First-principles data

hybrid DFT (HSE06) predicts that nitrogen substituting for oxygen near the interface of amorphous Al₂O₃ on amorphous In₃GaZn₂O₈ (layer: amorphous Al₂O₃, distance from interface 1: 5.3 Å, bonded atoms: 4 Al) (remark: one site in one model; shallow levels aren't counted) has a stable charge state at the VBM of amorphous In₃GaZn₂O₈ of 1 e and a stable charge state with the Fermi level at the conduction band minimum of a-In₃GaZn₂O₈ of -1 e.